hexagonal NbHfS4 [P-6m2] was studied in LDA (remark: without LO-TO splitting), where its highest Γ-point phonon frequency equals 391 cm^-1.
rhombohedral B5Bi2As2Sb [R3m] was studied in MACE-MPA-0 (machine-learned potential) (remark: without LO-TO splitting), where its highest Γ-point phonon frequency equals 504 cm^-1.